Computed values

DFT-PBEsol run on H/Si(001)-(2×1) (fully covered apart from the reacting sites), band of the antisymmetric deformation of SnH3 bonded to Ge (2 modes per cell) at the reacting site after the step SnH4(g) → SnH3* + H* (at the two atoms of one dimer (bare Ge and bare Ge)), 2.4 nm² supercell (remark: not checked against measurements; the product may have lower forms) finished: integrated IR absorption intensity per cell, polarised along the surface normal = 6.4 km/mol